Within r²SCAN-D4/SMD//B3LYP-D4, the wet-etch step in which aqueous HF₂⁻ cleaves SiCl₃-Cl at the Si-Cl bond (associative pathway, 3 additional explicit waters, etchant concentration 1 mol/L) (remark: this method missed its lab check; the change with temperature is unreliable) is found to have a log10 of the Eyring rate constant per bond (s⁻¹) at 80 °C and 1 M etchant of 4.8. Within LC-ωPBE-D3(BJ)/SMD//B3LYP-D4, aqueous Si–N bond cleavage in Si(OH)₃-NHSiH₃ (Si3N4 cluster model) by H2O with the assistance of H₃PO₄ (associative pathway, 3 additional explicit waters, etchant concentration 1 mol/L) (remark: this method missed its lab check; the change with temperature is unreliable; ωB97M-V's Si-N barriers are far below those from measured etch rates) is found to have a log10 of the Eyring rate constant per bond (s⁻¹) at 80 °C and 1 M etchant of 5.0 and a log10 of the Eyring rate constant per bond (s⁻¹) at 160 °C and 1 M etchant of 4.4.